DFT results

compound; space group; method; net magnetic moment μ [μB/atom]
vanadium fluoride V₂F₅; C2/c; r²SCAN; 0.7